Crystal & Symmetry & Method & Calculated band gap E_g [eV] \\
\hline
V2MoRh & Fm-3m & SG4 & 0.0 \\